First-principles data

r²SCAN gives a Zn atom (bonded to 3 O and 1 H; to 4 O without the defect; 1.73 Å from the defect) at an O vacancy with one H 4.0 Å away (charge -1; as H on metal; the missing O was bonded to 1 Ga and 2 Zn; the metals nearest to the vacant site are Zn at 1.4 Å, Zn at 1.7 Å, Ga at 2.1 Å, Ga at 3.1 Å and Zn at 3.2 Å) in amorphous GaZnO_x (Ga/Zn = 1/2) (remark: such values missed their lab check; a learned potential made the glass; metals trap two of the electrons, and in HSE06 such forms are almost never as stable as charge +1) an electric quadrupole interaction constant C_Q(⁶⁷Zn) of -10.0 MHz and a η (EFG) of 0.66.
optB88-vdW//rev-vdW-DF2 predicts that the reaction MoCp(CO)2(NO)* → Mo(cyclo[CCHCHCHCH])(CO)2(NO)* + H* on Mo(321) precovered with 10.8 NH per nm² (1.67 nm² cell) (remark: the same calculation in rev-vdW-DF2 missed its lab check on clean surfaces' barriers; the barrier may be far too high, as the path may not begin at the reactant's lowest pose; it binds differently on the clean surface) has a difference in gas-referenced transition-state energy between the covered and clean surfaces (covered − clean) of 4.35 eV.
LAK on r²SCAN geometries gives a Zn atom (bonded to 4 O; 2.65 Å from the defect) at interstitial H (charge -1; as a hydroxyl; nearest metals Zn at 2.7 Å, In at 2.7 Å, Zn at 2.8 Å, Zn at 3.1 Å and Zn at 3.1 Å) in amorphous In-Zn oxide (In:Zn = 1:2) (remark: such values missed their lab check; a learned potential made the glass; it may ionize in a larger cell; metals trap two of the electrons, and in HSE06 such forms are almost never as stable as charge +1; includes a lasting rearrangement of the glass; the sign means little, as η is near 1) an electric quadrupole interaction constant C_Q(⁶⁷Zn) of 22.8 MHz.
RPBE at r²SCAN's lattice predicts that the F_O–Si_Y pair in bixbyite Y2O3 (charge 0, C1 symmetry, local vibrational mode: the 2nd highest of 3) (remark: its lab check passed, but had no case like this) has a ν_harm of 733 cm^-1.
r²SCAN gives interstitial O in amorphous In-Ga oxide (In:Ga = 1:5) (at a site where it rests at charge 0 as a peroxide ion, with O bonded to Ga at 1.97 Å, Ga at 2.01 Å, and O bonded to Ga at 1.92 Å, Ga at 2.02 Å) (remark: a learned potential made the glass; not checked against measurements, and a related check on crystals missed; one site in one model; includes a lasting rearrangement of the glass) a (0/2−) CTL above the VBM of 0.67 eV.
r²SCAN gives Zn2SnO4 (P4122) with Sb on 6.25% of the Zn sites (1.5×10²¹ cm⁻³) (periodic array of neutral dopants, site beside 4 O, at the undoped r2SCAN lattice, a competing form, moved to the site beside 6 O, site symmetry 2) (remark: not checked against measurements) an energy relative to the preferred form with site symmetry 2 of 0.40 eV, an average distance from Sb to its nearest neighbors of 2.271 Å, a shortest distance from Sb to an atom in its first coordination shell of 2.113 Å, a longest bond distance from Sb to its first coordination shell of 2.438 Å and a Sb offset from the regular lattice position of 0.06 Å.
HSE06 band edges on the r²SCAN+rVV10 line-up predicts that a shorted metal-ferroelectric-metal structure of Pca2_1 Hf0.5Zr0.5O2(001) with O-terminated IrO2(100) as top and bottom electrodes (8 cation planes thick, ordered alloy, rutile IrO2 strained to fit the film, abrupt single-domain model, polarization counted from cubic fluorite, with 1/2 O removed for each outermost cation at its top interface, polarized toward the top interface) (remark: this method missed its lab check; an electrode reconstructed; the film became distorted at an interface) has an electron SBH at the interface on the tail side of the polarization vector of 4.07 eV, a φBn at the interface where P points from the film into the electrode of 2.20 eV, a Φp (P pointing away from the interface) of 1.69 eV and an EF − EV at the interface that the polarisation points towards of 3.56 eV.
r²SCAN+rVV10//rev-vdW-DF2 predicts that CH2 on Al/Sc-terminated Al3Sc(111) with 8.6 preadsorbed CH3 per nm² (surface cell area 1.16 nm²) (remark: the same calculation in rev-vdW-DF2 missed its lab check on clean surfaces) has a formation energy referenced to gas-phase CH4 and H2 of 1.27 eV and a change in E_ads with respect to the pristine surface (positive = less strongly bound) of 0.87 eV.